{"compound": "orthorhombic CuAlTiS4", "space_group": "Imma, #74", "method": "r²SCAN", "R at λ = 450 nm [%]": 24, "R at λ = 550 nm [%]": 25, "R at λ = 633 nm [%]": 35, "R at λ = 650 nm [%]": 37}
{"compound": "tetragonal Mn2Hg5", "space_group": "P4/mbm, #127", "method": "r²SCAN", "highest spin moment in any atom-centred sphere [Bohr magnetons]": 4.28, "relative energy of the lowest-lying non-altermagnetic spin structure (lowest altermagnet taken as zero) [meV per magnetic atom]": -36, "measured": "ordered moment 4.5 μB (tetragonal, for Mn, 4.2 K)"}
{"compound": "triclinic CaAg3Cl6", "space_group": "P-1, #2", "method": "r2SCAN+rVV10", "electron effective mass [m0]": 9.80}
{"compound": "monoclinic KUO(PO4)", "space_group": "C2/c, #15", "method": "r2SCAN+U", "magnetic moment per atom [Bohr magnetons per atom]": 0.0}